- amorphous HfO2 on an amorphous In3GaZn2O8 substrate, Zn atom (bonded to 3 O at 1.97 to 2.15 Å and 1 Ga at 2.48 Å; 1.6 Å from the defect's centre; 1.3 Å into the amorphous In3GaZn2O8 from the interface) at an O vacancy (charge 0; 0.5 Å into the amorphous In3GaZn2O8 from the interface) in a stack: PBEsol ΔSCF on HSE06 geometries (remark: atoms' shifts narrowly missed their lab check; one small model of the interface) ΔE_B(Zn 2p) relative to the same atom in the defect-free system 0.24 eV, Zn 2p initial-state shift referenced to the same atom without the defect 0.68 eV, final-state contribution to the Zn 2p core-level shift relative to the same atom without the defect -0.44 eV
- amorphous Ga-Zn oxide (Ga:Zn = 2:1), Zn atom (with a share of the trapped electrons; neighbours O at 1.97, 2.09 and 2.22 Å; nearest metal Zn at 2.39 Å; 3.76 Å from the defect) at interstitial H (charge -1; as a hydroxyl; nearest metals Ga at 2.4 Å, Zn at 2.5 Å, Zn at 3.1 Å, Ga at 3.1 Å and Zn at 3.2 Å): r2SCAN ΔSCF (remark: not checked against measurements; a learned potential made the glass; it may ionize in a larger cell; metals trap two of the electrons; without the cell's charged background, about 0.2 eV higher per unit of positive charge) ΔBE(Zn 2p) relative to the Zn mean in the defect-free film -0.31 eV
- amorphous 5:1:3 indium-gallium-zinc oxide, Zn atom (neighbours O at 1.95, 1.95 and 2.03 Å; H at 1.63 Å; nearest metal Zn at 2.70 Å; 1.63 Å from the defect) at an O vacancy holding one H (charge +1; as H on metal; the missing O was bonded to 2 In and 2 Zn; nearest metals Zn at 1.9 Å, Zn at 2.0 Å, In at 2.2 Å, In at 2.4 Å and Ga at 3.3 Å): HSE06 ΔSCF on r2SCAN geometries (remark: not checked against measurements; a learned potential made the glass; without the cell's charged background, about 0.2 eV higher per unit of positive charge) ΔBE(Zn 2p) relative to the Zn mean in the defect-free film 0.57 eV
- amorphous SiO2 on an amorphous InGaZnO4 substrate, Zn atom (bonded to 4 O at 1.93 to 2.18 Å; 5.1 Å from the defect's centre; 2.1 Å into the amorphous SiO2 from the interface) at an O vacancy with added H (charge +3; 3.0 Å into the amorphous InGaZnO4 from the interface) in a stack: HSE06 ΔSCF (remark: atoms' shifts narrowly missed their lab check; one small model of the interface; includes a wider rearrangement of the stack; an unsure alignment; atoms move off their sites; the passivant doesn't stay bonded at the defect; includes this model's interface dipole) ΔBE(Zn 2p) vs. the interior mean of defect-free amorphous InGaZnO4 2.62 eV